Simulation summary

compound	space group	theory	result
rhombohedral ZrYSb2	R-3m	r²SCAN+rVV10	main component Vzz of the EFG tensor at Y 1.00 ×10²¹ V/m²; electric field gradient asymmetry η at the yttrium nucleus 0.00; main component Vzz of the EFG tensor at Zr -1.78 ×10²¹ V/m²; electric field gradient asymmetry η at the zirconium nucleus 0.00; magnitude of the Zr quadrupole coupling constant 7.58 MHz; highest-frequency Zr NQR line 2.27 MHz
monoclinic AuRh2Ca8	Cm	r2SCAN	main component Vzz of the EFG tensor at Rh -5.88 ×10²¹ V/m²; electric field gradient asymmetry η at the rhodium nucleus 0.20
tetragonal CaRbSb	P4/nmm	r²SCAN+rVV10	main component Vzz of the EFG tensor at Rb -0.44 ×10²¹ V/m²; electric field gradient asymmetry η at the rubidium nucleus 0.00; magnitude of the Rb quadrupole coupling constant 1.42 MHz; highest-frequency Rb NQR line 0.708 MHz; main component Vzz of the EFG tensor at Ca 1.53 ×10²¹ V/m²; electric field gradient asymmetry η at the calcium nucleus 0.00
monoclinic CsLaS2O8	P21/c	r2SCAN	main component Vzz of the EFG tensor at Cs -4.11 ×10²¹ V/m²; electric field gradient asymmetry η at the cesium nucleus 0.84; magnitude of the Cs quadrupole coupling constant 0.341 MHz; highest-frequency Cs NQR line 0.067 MHz; main component Vzz of the EFG tensor at La -6.18 ×10²¹ V/m²; electric field gradient asymmetry η at the lanthanum nucleus 0.65
hexagonal Al6Hf2Sc	P6/mmm	r2SCAN	main component Vzz of the EFG tensor at Sc -3.56 ×10²¹ V/m²; electric field gradient asymmetry η at the scandium nucleus 0.00; magnitude of the Sc quadrupole coupling constant 19.0 MHz; highest-frequency Sc NQR line 4.06 MHz; main component Vzz of the EFG tensor at Hf -23.1 ×10²¹ V/m²; electric field gradient asymmetry η at the hafnium nucleus 0.00
hexagonal AlPt2Pa	P63/mmc	r2SCAN	main component Vzz of the EFG tensor at Al 2.80 ×10²¹ V/m²; electric field gradient asymmetry η at the aluminum nucleus 0.00; magnitude of the Al quadrupole coupling constant 9.94 MHz; highest-frequency Al NQR line 2.98 MHz
hexagonal Ti4ZnC2Bi	P-6m2	r2SCAN	main component Vzz of the EFG tensor at Zn -10.2 ×10²¹ V/m²; electric field gradient asymmetry η at the zinc nucleus 0.00; magnitude of the Zn quadrupole coupling constant 30.0 MHz; highest-frequency Zn NQR line 9.00 MHz; main component Vzz of the EFG tensor at C 0.21 ×10²¹ V/m²; electric field gradient asymmetry η at the carbon nucleus 0.00
LaY2InC	P4/mmm	r2SCAN	main component Vzz of the EFG tensor at In 3.85 ×10²¹ V/m²; electric field gradient asymmetry η at the indium nucleus 0.00; magnitude of the In quadrupole coupling constant 71.9 MHz; highest-frequency In NQR line 12.0 MHz; main component Vzz of the EFG tensor at C -0.30 ×10²¹ V/m²; electric field gradient asymmetry η at the carbon nucleus 0.00
tetragonal PdIr2Fe3	P4/mmm	r2SCAN	main component Vzz of the EFG tensor at Pd 3.97 ×10²¹ V/m²; electric field gradient asymmetry η at the palladium nucleus 0.00; magnitude of the Pd quadrupole coupling constant 63.3 MHz; highest-frequency Pd NQR line 19.0 MHz
monoclinic SnGe2O6	C2/c	r2SCAN	main component Vzz of the EFG tensor at Sn -6.35 ×10²¹ V/m²; electric field gradient asymmetry η at the tin nucleus 0.54; main component Vzz of the EFG tensor at Ge 6.39 ×10²¹ V/m²; electric field gradient asymmetry η at the germanium nucleus 0.47; magnitude of the Ge quadrupole coupling constant 30.3 MHz; highest-frequency Ge NQR line 4.95 MHz
monoclinic Mn2Ag5Cl12	C2/m	r²SCAN+U	main component Vzz of the EFG tensor at Mn 2.75 ×10²¹ V/m²; electric field gradient asymmetry η at the manganese nucleus 0.06; magnitude of the Mn quadrupole coupling constant 22.0 MHz; highest-frequency Mn NQR line 6.59 MHz
orthorhombic Hf2FeSrN4	Cmcm	r2SCAN	main component Vzz of the EFG tensor at Sr -5.17 ×10²¹ V/m²; electric field gradient asymmetry η at the strontium nucleus 0.04; magnitude of the Sr quadrupole coupling constant 38.1 MHz; highest-frequency Sr NQR line 6.35 MHz; main component Vzz of the EFG tensor at Fe 4.68 ×10²¹ V/m²; electric field gradient asymmetry η at the iron nucleus 0.39
cubic SnAu4Sb3	Pm-3m	r2SCAN	main component Vzz of the EFG tensor at Sn 0.00 ×10²¹ V/m²
Ca2RuRh3Si4	P-4m2	r2SCAN	main component Vzz of the EFG tensor at Ca -2.46 ×10²¹ V/m²; electric field gradient asymmetry η at the calcium nucleus 0.10; magnitude of the Ca quadrupole coupling constant 2.43 MHz; highest-frequency Ca NQR line 0.519 MHz; main component Vzz of the EFG tensor at Ru 4.36 ×10²¹ V/m²; electric field gradient asymmetry η at the ruthenium nucleus 0.00
orthorhombic IrGaS	Pmn21	r2SCAN	main component Vzz of the EFG tensor at Ga -16.6 ×10²¹ V/m²; electric field gradient asymmetry η at the gallium nucleus 0.10; magnitude of the Ga quadrupole coupling constant 68.5 MHz; highest-frequency Ga NQR line 34.3 MHz; main component Vzz of the EFG tensor at S -8.85 ×10²¹ V/m²; electric field gradient asymmetry η at the sulfur nucleus 0.16
tetragonal VMg6CaO8	P4/mmm	r²SCAN+U	main component Vzz of the EFG tensor at Ca 3.86 ×10²¹ V/m²; electric field gradient asymmetry η at the calcium nucleus 0.00; magnitude of the Ca quadrupole coupling constant 3.81 MHz; highest-frequency Ca NQR line 0.816 MHz; main component Vzz of the EFG tensor at V 0.22 ×10²¹ V/m²; electric field gradient asymmetry η at the vanadium nucleus 0.00